We ran DFT (r2SCAN) on tetragonal ZrFeSi (P4/nmm) and found that its Curie temperature is 890 K, its mean field temperature is 1520 K, its Curie Weiss temperature is 1520 K and its magnon bandwidth is 638 meV.

We ran DFT (r2SCAN) on orthorhombic Ti3Cu4Si4 (Immm) and found that its Curie temperature is 124 K, its mean field temperature is 148 K, its Curie Weiss temperature is 148 K and its magnon bandwidth is 270 meV.

We ran r²SCAN+U on BaNiCr2O8 (R-3) and found that its Curie temperature is 6.0 K, its mean field temperature is 12 K, its Curie Weiss temperature is 12 K, its magnon bandwidth is 4.5 meV, its spin wave stiffness is 4.1 meV Å² and its exchange stiffness is 0.02 pJ/m.

When cubic VCrRuGe (F-43m) is calculated with DFT (r2SCAN), the Curie temperature is 1080 K, the mean field temperature is 1550 K, the Curie Weiss temperature is -1530 K and the magnon bandwidth is 1090 meV.

We ran DFT (r2SCAN) on monoclinic CsTi3F9 (C2/m) and found that its Curie temperature is 142 K, its mean field temperature is 205 K, its Curie Weiss temperature is 205 K and its magnon bandwidth is 135 meV.

When monoclinic Sc2NiGe2 (C2/m) is calculated with DFT (r2SCAN), the Curie temperature is 131 K, the mean field temperature is 200 K, the Curie Weiss temperature is 200 K and the magnon bandwidth is 254 meV.

When monoclinic Sc3BrCl7 (Cm) is calculated with DFT (r2SCAN), the Curie temperature is 102 K, the mean field temperature is 227 K, the Curie Weiss temperature is 226 K and the magnon bandwidth is 654 meV.

When hexagonal La3CoTe (P6_3/m) is calculated with DFT (r2SCAN), the Curie temperature is 596 K, the mean field temperature is 1140 K, the Curie Weiss temperature is 1140 K and the magnon bandwidth is 367 meV.

When monoclinic Sc5Al3 (C2/m) is calculated with DFT (r2SCAN), the Curie temperature is 1.9 K, the mean field temperature is 2.6 K, the Curie Weiss temperature is 2.6 K and the magnon bandwidth is 26 meV.

When rhombohedral CaFe2SnO6 (R3) is calculated with DFT (r2SCAN), the Curie temperature is 570 K, the mean field temperature is 787 K, the Curie Weiss temperature is -782 K and the magnon bandwidth is 90 meV.

When monoclinic BaMoF7 (P2_1/m) is calculated with r²SCAN+U, the Curie temperature is 0.91 K, the mean field temperature is 1.4 K, the Curie Weiss temperature is 1.4 K, the magnon bandwidth is 1.4 meV, the spin wave stiffness is 2.5 meV Å² and the exchange stiffness is 0.01 pJ/m.

When cubic HfVIrAl (F-43m) is calculated with DFT (r2SCAN), the Curie temperature is 612 K, the mean field temperature is 794 K, the Curie Weiss temperature is 794 K, the magnon bandwidth is 235 meV, the spin wave stiffness is 431 meV Å² and the exchange stiffness is 8.2 pJ/m.